| crystal | symmetry | system | method | remark | result |
|---|---|---|---|---|---|
| Lu₂Ni₂In | Cmmm | with the a axis shorter than b | r2SCAN + SOC | not checked against measurements | ballistic conductance per unit area across the (111) plane 0.668 ×10¹⁵ S/m²; average Sharvin conductance per unit area over all plane orientations 0.557 ×10¹⁵ S/m² |
| Q³ α-cristobalite SiO₂(101) surface (4.9 SiOH nm⁻²) | - | gain peak (mostly the scissor of NH2 bonded to N and Ru) in the infrared difference spectrum (after less before, reacting groups only, field normal to the surface, 20 cm-1 line width) of the step O-Ru(EtCp)* + N2H4 → O-Ru(NHNH2)* + EtCpH (earlier: Ru(EtCp)(dmpd) binds at O-H and loses dmpd as Hdmpd; dmpd = 2,4-dimethylpentadienyl), 1.6 nm² cell | r2SCAN+rVV10 | such values missed their lab check in r2SCAN+rVV10; the product may have lower forms | vibrational frequency in the harmonic approximation 1629 cm-1 |